First-principles data

I4/mmm In(001) on Pnma Ca2GeO4(100) | r2SCAN+rVV10 | shortest distance across: 2.33 Å | interface dipole: 2.40 eV
P43212 SiO2(001)/I-4 ZnAl2Se4(100) stack | r2SCAN+rVV10 | work of separation: 1.10 J/m² | shortest distance across: 1.73 Å | interface dipole: 0.28 eV
C2/m Al2O3(100)/P42/mnm IrO2(101) stack | r2SCAN+rVV10 (remark: an idealized interface; this method failed its lab check) | inverse interface capacitance with frozen ions: 1.4 m²/F | added equivalent oxide thickness with frozen ions: 0.5 Å
a-ZrO2 with a crystalline WZrN2 overlayer, interfacial oxygen 2 nm⁻² | DFT-r2SCAN (remark: a learned potential made the glass; this method failed its lab check) | effective work function: 3.814 eV
Fm-3m ThSe(100)/P4/nmm ThOTe(001) stack | r2SCAN+rVV10 | shortest distance across: 3.25 Å | interface dipole: -1.74 eV
a-Hf0.8Er0.2O1.9/GaN interface | r2SCAN with hybrid band edges (remark: a learned potential made the glass; 4f levels left out) | hole barrier: 1.203 eV
R-3m MgAl2Se4(0001)/P3121 GaAsO4(0001) stack | r2SCAN+rVV10 | work of separation: 0.33 J/m² | shortest distance across: 2.56 Å | interface dipole: -0.86 eV
Mg(0001)/CoSi(001) interface | r2SCAN+rVV10 | work of separation: 2.20 J/m² | work of adhesion (at most twice the metal's surface energy): 1.33 J/m² | contact angle: 0 degrees | spacing: 2.02 Å